First-principles data

Within PET-OMAD-S (machine-learned potential), NbCoSi (space group F-43m) is found to have a cell volume per atom of 14 Å³ per atom.

Within DFT-PBEsol, Ti2MoCu (space group P4/mmm) is found to have a lowest Γ-point phonon frequency excluding acoustic modes (imaginary reported as negative) of 137.5 1/cm, a phonon contribution to the basal-plane electrical resistivity at room temperature of 29.00 μΩ-cm, a phonon contribution to the c-axis resistivity at room temperature of 27.41 μΩ-cm, a λ of 0.583 and an electron mean free path at room temperature of 3.367 nm.

Within DFT (r2SCAN), Mg2GeSiP4 (space group I-4) is found to have a static relative permittivity of 10.

Within DFT-PBEsol, PtRuMoTa (space group Pmmm) is found to have a bulk modulus B of 291 GPa.

Ti2N (space group R-3m) (lattice parameters set to Mo2N values) was studied in DFT-PBEsol, where its lowest Γ-point phonon frequency excluding acoustic modes (imaginary reported as negative) equals 220.0 1/cm.

Within DFT (r2SCAN), Cd2Si2PSbAs2 (space group C2) (under uniaxial strain of -1% in the [010] direction) (remark: without LO-TO splitting) is found to have a maximum zone-center phonon frequency (no LO-TO splitting) of 447 1/cm.

Within BEEF-vdW, GaInSTe (space group P-3m1) (ε_biax = -0.5% in the (0001) plane) (remark: without LO-TO splitting) is found to have a maximum zone-center phonon frequency (no LO-TO splitting) of 260 1/cm.

Within GFN1-xTB (tight binding), gray tin (Sn) (shear strain of +2.25% between the [110] and [001] directions) is found to have an E(ε) − E(0) of 1.675 meV per atom and a shear stress σ_s of 0.642 GPa.